* trigonal BaCa2Sb2(11-20) [P-3m1], film thickness 7.6 Å: HSE06@PBE electron affinity 2.59 eV
* SnSi3 [C2/m], (110) surface, 11.6 Å film, hydrogen-capped: PBE ionization energy 4.69 eV
* sulvanite Cu3VS4 [P-43m]: PBE static permittivity 7.4
* 4H-SnS2, two-dimensional (2D) nanosheet, 1L: PBE+D3(BJ) mean distance to the nearest neighbour 2.584 Å, height between the outermost atoms 2.970 Å, lattice constant a 3.662 Å